DFT results

Ga₂Al₃Sb₂As₃ (Cm, No. 8), biaxial ε∥ = -1%, (001) plane by PET-OMAD-S (machine-learned potential) => mean atomic volume 24.7 A^3/atom
Al₄NAs₂P (R3m, No. 160) by hybrid DFT (HSE06) => minimum optical phonon frequency ω_min at the Γ point (imaginary modes negative) 65.99 cm-1
Sn₂Al₃CoSc₃ (P-62m, No. 189) by DFT (r2SCAN) => N(E) within ~0.2 eV of EF 0.337 states/eV per atom
ZnRhPt₂ (Pmm2, No. 25) by hybrid DFT (HSE06) => calculated energy gap 0.00 eV
CsTlAg2Br3Cl (P1) by DFT (r2SCAN) => harmonic average of the effective mass of holes over crystal directions 0.890 m_0, Γ-point frequency of the computational cell's topmost phonon branch 263.7 cm-1
GaBiF₆ (R-3, No. 148), biaxial ε∥ = +1%, (11-20) plane by DFT-PBEsol => calculated direct gap Eg,dir 5.002 eV
Hg2GaAl (C2/m) by DFT-PBEsol => enthalpy of formation 0.04 eV atom⁻¹
BrF5 (Cmc21) by B3PW91 => calculated direct gap Eg,dir 5.736 eV
TaMo2N3 (R32) by DFT-PBEsol (remark: without LO-TO splitting) => ω_max(Γ) 561 cm-1
BiCoTe (Pmn2₁, No. 31) by mBEEF => enthalpy of formation -0.16 eV atom⁻¹
AlGa₂ZnBa (I-4m2, No. 119) by DFT-PBEsol => N(E) within ~0.2 eV of EF 0.331 states/eV per atom, shear modulus (VRH average) 37.82 GPa, E_Hill 93.09 GPa, elastic stiffness c11 102.1 GPa, elastic stiffness c12 23.72 GPa, elastic stiffness c13 45.07 GPa
Zn₅HgS₆ (C222, No. 21) by DFT-PBEsol => calculated direct gap Eg,dir 1.458 eV
Ga₃AlSe₄F₄ (P3m1, No. 156) by HSE06+D3(BJ) => incompressibility 34 GPa
Ru₂HfSi (Fm-3m, No. 225) by DFT (r2SCAN) => ρ 11.72 g/cm³, nearest-neighbor distance averaged over all atoms 2.660 Å, a 6.142 Å, Hf-site bond length averaged over the 8 nearest neighbours 2.660 Å
Ir₂TaMg (I4/mmm, No. 139) by PET-OMat-S (machine-learned potential) => incompressibility 219 GPa
KRbLiSb (F-43m, No. 216) by hybrid DFT (HSE06) => mean atomic volume 37.4 A^3/atom
RhTi₂ (I4/mmm, No. 139), (001) biaxial strain, ε∥ = -3.6%, ε⊥ = 0 by hybrid DFT (HSE06) => calculated energy gap 0.00 eV; vs lab value: unstrained RhTi2 (phase not stated): band gap 0 eV (a metal, no gap)
PtNiB₂ (I-4m2, No. 119), 4.5 GPa by hybrid DFT (HSE06) => N(E) within ~0.2 eV of EF 0.101 states/eV per atom
ZnO (zinc monoxide) (R3m, No. 160), uniaxially strained by +3% along [0001] by PBEsol on HSE06 bands + SOC => isotropic average of the electron mobility at T = 300 K 372.7 cm²/(V s), μn (∥ stress, 300 K) 395.1 cm²/(V s); vs lab value: unstrained ZnO (zincite, P63mc): electron mobility 200 cm²/(V s) (lattice mobility)
SnPtScLi (F-43m, No. 216), biaxial ε∥ = +2%, (001) plane by DFT (r2SCAN) => ρ 8.736 g/cm³, nearest-neighbor distance averaged over all atoms 2.827 Å, smallest first-neighbour distance of scandium 2.827 Å, longest Sc bond length in the first coordination shell 2.827 Å, out-of-plane strain ε⊥ for the (001) orientation -2.070 %
SnGaAg₂Sr (Imm2, No. 44) by DFT (LDA) => mean atomic volume 22.0 A^3/atom
GeSiC₂ (R3m, No. 160), 10 GPa by r²SCAN50 => calculated direct gap Eg,dir 5.420 eV
Ga2BP3 (Cmc21) by DFT (r2SCAN) => longest P bond length in the first coordination shell 2.053 Å
Al₃TlInSb₅ (Imm2, No. 44) by TM => CBM effective mass 0.04 m_0